Computed values

Within DD-PBE0 on HSE06 geometries, the sulfur–vacancy complex ($\mathrm{S_{N}}$–$\mathrm{V_{Al}}$) in wurtzite AlN (P6$_{3}$mc) (charge -1, spin 1/2, about C1 symmetry, nucleus: Al with 4 N at 1.87 to 1.90 Å, 1.87 Å from the atom with the most spin) (remark: the isotropic part lacks core polarization) is found to have an isotropic component of the aluminum-27 hyperfine interaction of -29.1 MHz and a ²⁷Al anisotropic hyperfine constant b (A∥ = a + 2b) of 1.32 MHz.

Within HSE06, N on O's site next to N on O's site in θ-Al2O3 (C2/m) (charge +1, spin 1/2, on the O site with 3 Al at a mean 1.79 Å and the O site with 3 Al at a mean 1.79 Å, about C2h symmetry, nucleus: Al with 3 O at 1.73 to 1.76 Å and 1 N at 1.99 Å, 1.99 Å from the atom with the most spin, mean of 4 alike) (remark: this charge is never the stable one; the isotropic part lacks core polarization) is found to have an isotropic component of the aluminum-27 hyperfine interaction of 46.8 MHz and a ²⁷Al anisotropic hyperfine constant b (A∥ = a + 2b) of 7.46 MHz.